Compound	Symmetry	Method	Result
Ba₂MnCl₆ (barium manganese chloride)	P2₁/c	r2SCAN+U+rVV10	electron density of states mass 2.4 m_e; effective density of conduction states at 300 K 9.2e+19 per cm³; distance to the next conduction band of its spin 0.22 eV; hole density of states mass 24 m_e; effective density of valence states at 300 K 2.9e+21 per cm³; distance to the next valence band of its spin 0.21 eV
Li₃Pm₂DySe₆ (lithium promethium dysprosium selenide)	C2/m	r2SCAN	electron density of states mass 1.1 m_e; effective density of conduction states at 300 K 3e+19 per cm³; distance to the next conduction band 0.53 eV; hole mass 0.75 m_e; hole density of states mass 1.7 m_e; effective density of valence states at 300 K 5.8e+19 per cm³
ZnBeS2	Cm	r2SCAN	electron density of states mass 1.8 m_e; effective density of conduction states at 300 K 6e+19 per cm³; distance to the next conduction band 0.06 eV; hole mass 0.93 m_e; hole density of states mass 1.2 m_e; effective density of valence states at 300 K 3.2e+19 per cm³
Rb₃NaZn₂F₈ (rubidium sodium zinc fluoride)	P3̄m1	r2SCAN	electron density of states mass 0.58 m_e; effective density of conduction states at 300 K 1.1e+19 per cm³; distance to the next conduction band 2.14 eV; hole mass 15 m_e; hole density of states mass 22 m_e; effective density of valence states at 300 K 2.6e+21 per cm³
KPuI₆ (potassium plutonium iodide)	R3̄	r2SCAN+rVV10	electron density of states mass 6.2 m_e; effective density of conduction states at 300 K 3.8e+20 per cm³; distance to the next conduction band of its spin 0.00 eV; hole mass 7.7 m_e; hole density of states mass 9.8 m_e; effective density of valence states at 300 K 7.7e+20 per cm³
BaMnV₂O₈ (barium manganese vanadium oxide)	P3̄	r2SCAN+U	electron density of states mass 14 m_e; effective density of conduction states at 300 K 1.3e+21 per cm³; distance to the next conduction band of its spin 0.00 eV; distance to the conduction bottom of the other spin 0.39 eV; hole mass 5.1 m_e; hole density of states mass 11 m_e
C₈H₃B₂Br₄MnO₃	P1̄	r2SCAN+rVV10	electron density of states mass 5.9 m_e; effective density of conduction states at 300 K 3.6e+20 per cm³; distance to the next conduction band 0.07 eV; hole mass 45 m_e; hole density of states mass 15 m_e; effective density of valence states at 300 K 1.5e+21 per cm³
C₁₈H₁₀Cl₄N₂	P1̄	r2SCAN+rVV10	electron density of states mass 5.3 m_e; effective density of conduction states at 300 K 3.1e+20 per cm³; distance to the next conduction band 0.00 eV; hole mass 13 m_e; hole density of states mass 9.9 m_e; effective density of valence states at 300 K 7.8e+20 per cm³
NaCo₅S₈ (sodium cobalt sulfide)	C2/m	r2SCAN	electron density of states mass 3.2 m_e; effective density of conduction states at 300 K 1.4e+20 per cm³; distance to the next conduction band 0.07 eV; hole mass 1.2 m_e; hole density of states mass 2.9 m_e; effective density of valence states at 300 K 1.2e+20 per cm³
RbDySnCl₆ (rubidium dysprosium tin chloride)	P312	r2SCAN+rVV10	electron density of states mass 2.8 m_e; effective density of conduction states at 300 K 1.2e+20 per cm³; distance to the next conduction band 0.08 eV; hole mass 7.2 m_e; hole density of states mass 7.6 m_e; effective density of valence states at 300 K 5.3e+20 per cm³
Mn₂O₃F	Imma	r2SCAN+U	electron density of states mass 0.60 m_e; effective density of conduction states at 300 K 1.2e+19 per cm³; distance to the next conduction band of its spin 1.29 eV; distance to the conduction bottom of the other spin 1.86 eV; hole mass 2.3 m_e; hole density of states mass 4.8 m_e
U₂O₂Cl₄F	Cmmm	r2SCAN+U	electron density of states mass 9.0 m_e; effective density of conduction states at 300 K 6.8e+20 per cm³; distance to the next conduction band of its spin 0.98 eV; hole mass 3.9 m_e; hole density of states mass 8.4 m_e; effective density of valence states at 300 K 6.1e+20 per cm³
Sn₂PbSe₂S	Fmm2	r2SCAN+rVV10	electron density of states mass 1.2 m_e; effective density of conduction states at 300 K 3.2e+19 per cm³; distance to the next conduction band 0.16 eV; hole mass 0.19 m_e; hole density of states mass 0.65 m_e; effective density of valence states at 300 K 1.3e+19 per cm³
CaTiF₆ (calcium titanium fluoride)	C2/m	r2SCAN	electron density of states mass 26 m_e; effective density of conduction states at 300 K 3.3e+21 per cm³; distance to the next conduction band 0.00 eV; hole mass 6.6 m_e; hole density of states mass 13 m_e; effective density of valence states at 300 K 1.2e+21 per cm³
Mg2Ga2Se5	P-3m1	r2SCAN+rVV10	electron density of states mass 0.16 m_e; effective density of conduction states at 300 K 1.6e+18 per cm³; distance to the next conduction band 0.56 eV; hole mass 1.8 m_e; hole density of states mass 4.4 m_e; effective density of valence states at 300 K 2.4e+20 per cm³
C₆H₂F₄	C2/c	r2SCAN+rVV10	electron density of states mass 4.8 m_e; effective density of conduction states at 300 K 2.7e+20 per cm³; distance to the next conduction band 0.20 eV; hole mass 3.5 m_e; hole density of states mass 11 m_e; effective density of valence states at 300 K 9.1e+20 per cm³
RbSm₂Ag₃Se₅ (rubidium samarium silver selenide)	Cmcm	r2SCAN+rVV10	electron density of states mass 0.23 m_e; effective density of conduction states at 300 K 2.7e+18 per cm³; distance to the next conduction band 0.43 eV; hole mass 0.53 m_e; hole density of states mass 0.72 m_e; effective density of valence states at 300 K 1.5e+19 per cm³
Rb4SmTm3Se8	R-3m	r2SCAN+rVV10	electron density of states mass 1.2 m_e; effective density of conduction states at 300 K 3.4e+19 per cm³; distance to the next conduction band 0.00 eV; hole mass 0.69 m_e; hole density of states mass 1.4 m_e; effective density of valence states at 300 K 4.2e+19 per cm³
BaPbCu₂F₈ (barium lead copper fluoride)	I422	r2SCAN	electron density of states mass 26 m_e; effective density of conduction states at 300 K 3.2e+21 per cm³; distance to the next conduction band of its spin 0.00 eV; hole mass 9.5 m_e; hole density of states mass 14 m_e; effective density of valence states at 300 K 1.3e+21 per cm³
SrGe₃Cl₈	Cm	r2SCAN+rVV10	electron density of states mass 3.0 m_e; effective density of conduction states at 300 K 1.3e+20 per cm³; distance to the next conduction band 0.13 eV; hole mass 0.62 m_e; hole density of states mass 2.8 m_e; effective density of valence states at 300 K 1.2e+20 per cm³
CsK₂CuO₂ (cesium potassium copper oxide)	I4/mmm	r2SCAN	electron density of states mass 3.6 m_e; effective density of conduction states at 300 K 1.7e+20 per cm³; distance to the next conduction band 1.40 eV; hole mass 6.4 m_e; hole density of states mass 9.7 m_e; effective density of valence states at 300 K 7.6e+20 per cm³
C2H6BaN8O4	C2/c	r2SCAN+rVV10	electron density of states mass 6.8 m_e; effective density of conduction states at 300 K 4.4e+20 per cm³; distance to the next conduction band 0.08 eV; hole mass 5.7 m_e; hole density of states mass 7.0 m_e; effective density of valence states at 300 K 4.7e+20 per cm³
NaK₂OCl	Amm2	r2SCAN+rVV10	electron density of states mass 0.43 m_e; effective density of conduction states at 300 K 7e+18 per cm³; distance to the next conduction band 2.25 eV; hole mass 2.1 m_e; hole density of states mass 12 m_e; effective density of valence states at 300 K 1e+21 per cm³
C₆H₁₄N₂	P2₁/c	r2SCAN+rVV10	electron density of states mass 2.1 m_e; effective density of conduction states at 300 K 7.7e+19 per cm³; distance to the next conduction band 0.00 eV; hole mass 2.6 m_e; hole density of states mass 6.6 m_e; effective density of valence states at 300 K 4.2e+20 per cm³
LiYPaS₄ (lithium yttrium protactinium sulfide)	Imma	r2SCAN+rVV10	electron density of states mass 0.92 m_e; effective density of conduction states at 300 K 2.2e+19 per cm³; distance to the next conduction band of its spin 0.00 eV; distance to the conduction bottom of the other spin 0.18 eV; hole mass 12 m_e; hole density of states mass 7.2 m_e
NaCeC₂O₆	Pmc2₁	r2SCAN+U	electron density of states mass 16 m_e; effective density of conduction states at 300 K 1.6e+21 per cm³; distance to the next conduction band of its spin 0.00 eV; distance to the conduction bottom of the other spin 0.86 eV; hole density of states mass 27 m_e; effective density of valence states at 300 K 3.4e+21 per cm³
LaSrSi₄N₇	P6₃mc	r2SCAN	electron density of states mass 0.44 m_e; effective density of conduction states at 300 K 7.4e+18 per cm³; distance to the next conduction band 0.60 eV; hole mass 2.2 m_e; hole density of states mass 4.8 m_e; effective density of valence states at 300 K 2.7e+20 per cm³
Gd2WO6	P212121	r2SCAN	electron density of states mass 11 m_e; effective density of conduction states at 300 K 8.5e+20 per cm³; distance to the next conduction band of its spin 0.00 eV; hole mass 15 m_e; hole density of states mass 14 m_e; effective density of valence states at 300 K 1.3e+21 per cm³
CsRbIn₂Br₈ (cesium rubidium indium bromide)	I4̄	r2SCAN+rVV10	electron density of states mass 0.52 m_e; effective density of conduction states at 300 K 9.5e+18 per cm³; distance to the next conduction band 0.82 eV; hole mass 4.9 m_e; hole density of states mass 8.1 m_e; effective density of valence states at 300 K 5.8e+20 per cm³
C22H30MnN12O8	P-1	r2SCAN+rVV10	electron density of states mass 11 m_e; effective density of conduction states at 300 K 8.6e+20 per cm³; distance to the next conduction band of its spin 0.00 eV; distance to the conduction bottom of the other spin 0.01 eV; hole density of states mass 11 m_e; effective density of valence states at 300 K 8.6e+20 per cm³
C₁₂H₁₆Cl₂N₄Ni	P2₁/c	r2SCAN+rVV10	electron density of states mass 5.8 m_e; effective density of conduction states at 300 K 3.5e+20 per cm³; distance to the next conduction band of its spin 0.00 eV; distance to the conduction bottom of the other spin 0.37 eV; hole mass 15 m_e; hole density of states mass 6.0 m_e
SrNi₃Ti₄O₁₂ (strontium nickel titanium oxide)	Im3̄	r2SCAN+U	electron density of states mass 1.0 m_e; effective density of conduction states at 300 K 2.5e+19 per cm³; distance to the next conduction band of its spin 0.00 eV; distance to the conduction bottom of the other spin 0.01 eV; hole mass 1.4 m_e; hole density of states mass 1.7 m_e